DFT results

Calculations on perovskite TaSrNO2 in I4/mcm (ε_biax = -1.2% in the (001) plane) with DFT-PBEsol yield a strain normal to the (001) plane of 0.582 %.
With DFT-PBE, we obtain for ordered Si0.75Sn0.25 in P-4m2 (ε_biax = +0.8% in the (001) plane) a strain normal to the (001) plane of -0.631 %.
Calculations on Al2GaInN4 in P-42m (ε_biax = +0.5% in the (001) plane) with DFT-PBEsol yield a strain normal to the (001) plane of -0.593 %.
With DFT-r2SCAN, we obtain for IrRe3 in I4/mmm (ε_biax = +2% in the (001) plane) a strain normal to the (001) plane of -1.803 %.
Calculations on MoTa3 in P4/mmm (ε_biax = -0.75% in the (001) plane) with DFT (LDA) yield a strain normal to the (001) plane of 0.797 %.
With DFT-r2SCAN, we obtain for Al7Cu2Ru5 in P4/mmm (ε_biax = +0.8% in the (001) plane) a strain normal to the (001) plane of -0.593 %.
With DFT-PBE, we obtain for alpha-cristobalite GeO2 in P4_12_12 (ε_biax = +2% in the (001) plane) a strain normal to the (001) plane of -1.034 %.
Calculations on ordered Ga0.875Al0.125P in P-4m2 (ε_biax = +2.4% in the (001) plane) with DFT-PBEsol yield a strain normal to the (001) plane of -2.232 %.
Calculations on LuNaO2 in I4_1/amd (ε_biax = +1.5% in the (001) plane) with DFT-PBE yield a strain normal to the (001) plane of -1.387 %.
With DFT-PBEsol, we obtain for D023 Al3Zr (ε_biax = +1% in the (001) plane) a strain normal to the (001) plane of -0.442 %.
With DFT-PBE, we obtain for tetragonal SiS2 in I-42d (+0.8% biaxial strain in the (001) plane) a strain normal to the (001) plane of -0.770 %.
Calculations on ZrPbO3 in P4mm (ε_biax = -0.75% in the (001) plane) with DFT-PBEsol yield a strain normal to the (001) plane of 0.878 %.
With DFT-PBEsol, we obtain for NbTaK2O6 in P4/mmm (ε_biax = -1% in the (001) plane) a strain normal to the (001) plane of 0.378 %.
With DFT-r2SCAN, we obtain for Sn2NiCu2Ag3 in Pmm2 (ε_biax = -0.75% in the (001) plane) a strain normal to the (001) plane of 1.054 %.
With DFT-PBE, we obtain for Mn6InGaC2 in P4/mmm (+3% biaxial strain in the (001) plane) a strain normal to the (001) plane of -2.962 %.
With DFT-PBEsol, we obtain for stannite-type SnCdCu2Te4 (ε_biax = +1.2% in the (001) plane) a strain normal to the (001) plane of -1.557 %.